{"formula": "Al2Ge2O7", "sg": "C2/c", "xc": "DFT (r2SCAN)", "density [g/cm³]": 4.10, "energy above competing phases [meV/atom]": 28, "cohesive energy [eV/atom]": 5.64}
{"formula": "AlPu2Si2", "sg": "Immm", "case": "(121) surface plane", "xc": "DFT (r2SCAN)", "surface energy [J/m²]": 1.15}
{"formula": "YKTe2", "sg": "R-3m", "xc": "derived from AMSET without the carriers' screening of phonons (r²SCAN's bands fitted to HSE06's, with spin-orbit coupling), and from the phonons' Boltzmann equation (r²SCAN+rVV10)", "peak figure of merit with electrons at 900 K for the lattice scaled from 300 K": 0.72}
{"formula": "chalcopyrite cadmium silicon arsenide", "xc": "strained cells' stresses (r²SCAN+rVV10)", "longitudinal modulus, as AMSET was given it [GPa]": 117}
{"formula": "Ta2InSe4", "sg": "Imm2", "xc": "DFT (r2SCAN)", "root-mean-square Fermi velocity [10⁵ m/s]": 3.45, "plasma frequency along a [eV]": 2.46, "plasma frequency along b [eV]": 0.43, "plasma frequency along c [eV]": 2.77}
{"formula": "Zn2GeSe4", "sg": "I-42m", "case": "(101) surface plane", "xc": "r²SCAN+rVV10", "ionization potential [eV]": 6.03}
{"formula": "Bi4Cu3La3", "sg": "I-43d", "xc": "derived from AMSET without the carriers' screening of phonons (r²SCAN's bands fitted to HSE06's, with spin-orbit coupling), and from the phonons' Boltzmann equation (r²SCAN)", "peak figure of merit with electrons at 600 K for the lattice scaled from 300 K": 0.92}
{"formula": "ZnLi2SiTe4", "sg": "I-42m", "xc": "phonons at Γ and the response to a field (r²SCAN)", "static permittivity, as AMSET was given it": 8.8, "polar phonon's effective energy [meV]": 29}
{"formula": "Y4N2S3", "sg": "C2/m", "xc": "DFT (r2SCAN)", "density [g/cm³]": 4.17, "energy above competing phases [meV/atom]": -22, "cohesive energy [eV/atom]": 6.12}
{"formula": "1T-HfSe2", "sg": "P-3m1", "xc": "r²SCAN+rVV10", "shear modulus [GPa]": 25, "Young's modulus [GPa]": 61}
{"formula": "Zn3HgO4", "sg": "Pmn21", "xc": "DFT (r2SCAN)", "net moment [μB per atom]": 0.00}
{"formula": "LiLuW2O8", "sg": "P2/c", "xc": "r²SCAN+rVV10", "net moment [μB per atom]": 0.00}